First-principles data

When chalcopyrite ZnGeP2 is calculated with r2SCAN+rVV10, the ΔHf is -0.3 eV per atom. Experimentally, ZnGeP2 (I-42d) has a formation enthalpy of -96.7 kJ/mol.

When Hg2GeSe4 (I-4) is calculated with HSE06+D3, the ΔHf is -0.3 eV per atom.

We ran HSEsol on NdIn3Al8Sb12 (P1) (no spin) and found that its ΔHf is -0.3 eV per atom.

We ran r2SCANh on Mg16S15Cl (I-43m) and found that its ΔHf is -1.6 eV per atom.

We ran r2SCAN+rVV10 on Ge2Te3 (P-31c) and found that its ΔHf is 0.0 eV per atom.

When BaCaBi (I4/mmm) is calculated with r2SCAN+rVV10, the ΔHf is -1.0 eV per atom.

We ran r2SCAN+rVV10 on Hf2TiC2 (Fddd) and found that its ΔHf is -0.9 eV per atom.

When D019 Fe3Ga (P63/mmc) is calculated with r2SCAN, the ΔHf is -0.1 eV per atom.